Calculated properties

| formula | symmetry | theory | result |
|---|---|---|---|
| SrLa4Pb2GeBi (100) | No. 12 | r2SCAN | surface energy γ 0.8 J m⁻² |
| PaNi4As2 | P42/mnm | r2SCAN | heat of formation -0.6 eV per atom |